Simulation summary

LaPt$_4$Zn (space group #65), substitutional Li impurity at the Zn site (LiZn), 1 in every 6 substituted by HSE → density of electronic states g(E) within roughly 0.4 eV on either side of the Fermi level 0.330 states/eV per atom
(100) Mg$_2$Zn$_3$S$_5$ surface (space group #44), 3.9 Å thick film by HSE → IP 7.09 eV
Co5NiCu2 (space group Pmm2), neutral Co-on-Cu antisite (next to 10 Co and 2 Cu), 32-atom cell by GGA-PBEsol → density of electronic states g(E) within roughly 0.4 eV on either side of the Fermi level 1.074 states/eV per atom, spin polarization near the Fermi level -63.46 %, total spin magnetic moment of the cell 35.71 μ_B, largest local magnetic moment (spin contribution) 1.642 μ_B
CsGeO6I (space group P312), neutral H interstitial, 27-atom cell by r2SCAN+D3(BJ)-ATM → total spin magnetic moment of the cell 1 μ_B, largest local magnetic moment (spin contribution) 0.172 μ_B
ScMo5 (space group Cmmm) by HISS → density of electronic states g(E) within roughly 0.2 eV on either side of the Fermi level 0.415 states/eV per atom
BeHg3Se2Te2 (space group Pmm2), neutral Hg-on-Te antisite (next to 4 Hg), 32-atom cell by SCAN0 → computed largest eigenvalue gap in the neighborhood of the Fermi level 1.592 eV, computed energy gap between occupied and unoccupied states 1.592 eV
CsCuS (space group #63), substitutional Cl impurity at the S site (ClS), 1 in every 12 substituted by DFT-LDA → computed energy gap between occupied and unoccupied states 0.089 eV
RhCo5Ni2 (space group Pmmn) by GGA-PBEsol → softest optical mode frequency at q = 0 (negative if unstable) 97.31 cm-1
Rh2InSn, (100) film, about 9 Å thick ({110} on the underlying cubic axes), with Fe for the outermost In by GGA-PBEsol → magnetic moment per atom 0.50 μB/atom
MgZr$_2$Rh (space group #99) by GGA-PBEsol → computed VBM–CBM gap 0.00 eV
CsHIF$_7$ (space group #2), substitutional K impurity at the Cs site (KCs), 1 in every 4 substituted by HSE → energy of substitution 0.23 eV
CaCuSn (space group #157), neutral Sn vacancy (VSn), supercell size: 27 atoms by HSE → density of electronic states g(E) within roughly 0.4 eV on either side of the Fermi level 0.432 states/eV per atom
SnGe5Si8 (space group Imm2), As substituting for Ge (site 3 of 5), 1 in 10 by TM (remark: doubtful: it includes the strain energy of another functional's geometry) → energy of substitution 0.53 eV
Fe$_2$Co$_3$Ge (space group #164), neutral Co antisite on the Fe site (CoFe), supercell size: 36 atoms by r2SCAN+rVV10 (remark: doubtful) → density of electronic states g(E) within roughly 0.4 eV on either side of the Fermi level 0.286 states/eV per atom, spin polarization near the Fermi level 0.64 %
Nb$_5$Pd$_4$Au (space group #123) by PET-OMAD-S (machine-learned potential) → G$_{Hill}$ 80.97 GPa, Young's modulus (Voigt–Reuss–Hill average) 211.9 GPa, elastic stiffness c11 302.4 GPa, elastic stiffness c12 103.0 GPa, elastic stiffness c13 142.0 GPa, elastic stiffness c33 285.1 GPa
(001) VGe$_2$O$_6$ surface (space group #15), 7.8 Å thick film by GGA-PBEsol → largest local magnetic moment (spin contribution) 1.475 μ_B
Rh$_2$B (space group #58) by OFR2 (remark: doubtful: it includes the strain energy of another functional's geometry) → ΔE$_f$ -0.27 eV/atom
(10-11) Ba$_2$SeH$_2$ surface (space group #164), 13.9 Å thick film by HISS → IP 3.63 eV
WSi$_5$C$_6$ (space group #3), substitutional P impurity at the C site (PC) (next to 3 Si and 1 W), 1 in every 12 substituted by BEEF-vdW → density of electronic states g(E) within roughly 0.4 eV on either side of the Fermi level 0.324 states/eV per atom
LiTlCl$_4$ (space group #12) by TASK → computed VBM–CBM gap 3.17 eV
Y$_3$MnAl$_3$Ge$_2$ (space group #189) by HISS (remark: not the ground state) → magnetic moment per atom 0.40 μB/atom
NaAuPbSe$_2$ (space group #2) by B3LYP → computed largest eigenvalue gap in the neighborhood of the Fermi level 1.885 eV, computed energy gap between occupied and unoccupied states 1.885 eV
ErCoGa$_5$ (space group #123), neutral Ga vacancy (VGa) (12-fold site), vs. pure elements, 28 atoms/cell by MACE-MPA-0 (machine-learned potential) → formation energy E$_f$ 1.25 eV
Mg3Au2Zn (space group P4/mmm), neutral Mg vacancy (next to 4 Au, 6 Mg and 4 Zn), 24-atom cell by r2SCAN+SOC → density of electronic states g(E) within roughly 0.4 eV on either side of the Fermi level 0.268 states/eV per atom